Calculated properties

Crystal & Symmetry & Method & Result \\
\hline
Pd5 Si1 Zr1 & P4/mmm, No. 123 & r2SCAN & calculated band gap 0.00 eV \\
K7SmIrTa7O24 & P1 & r²SCANh & density 6.94 g/cm³; energy above competing phases 113 meV/atom \\